| Crystal | Case | Theory | Remark | Solute binding energy relative to a substitutional site in bulk Mo, negative if bound [eV] |
|---|---|---|---|---|
| Au at the Σ17 (530)[001] symmetric tilt grain boundary in bcc Mo | substituting for Mo 1.9 Å from the boundary plane, one solute atom per 0.87 nm² | DFT (r2SCAN) | this method missed its lab check | -1.04 |